First-principles data

[DFT (PBEsol)] ZrNbC2(10-10) surface [R-3m], 3.7-Å-thick slab: density of states within about 0.2 eV of the Fermi level = 0.320 states/eV per atom